Q: What does PBE give for a V<sub>N</sub><sup>0</sup> center (site 2 of 3) in Nb<sub>8</sub>CN<sub>7</sub> [P-3m1] (32-atom host supercell)?
A: The density of states within about 0.4 eV of the Fermi level is 0.353 states/eV per atom.